## AuBaBSe3 (C2/m, No. 12), under 6 GPa pressure
PBEsol results
mean atomic volume: 22 A^3/atom

## K3Rb3TeS2Se3 (R3, No. 146)
PET-OMat-S (machine-learned potential) results
mean atomic volume: 38 A^3/atom

## YLaSrF8 (C2, No. 5)
PBEsol results
mean atomic volume: 14 A^3/atom

## SnSc2Sb (R-3m, No. 166)
mBEEF results
mean atomic volume: 25 A^3/atom